| compound | method | distance to the nearest Co atom (at its lowest site) [Å] | height above the clean surface's outermost atom (at its lowest site) [Å] | Bader charge (at its lowest site) [e] | magnitude of its Hirshfeld spin moment (at its lowest site) [μB] | energy in the hcp hollow less that in the fcc hollow [eV] |
|---|---|---|---|---|---|---|
| one adsorbed Ga atom on an Co(0001) substrate | RPBE | 2.49 | 2.03 | 0.24 | 0.06 | 0.036 |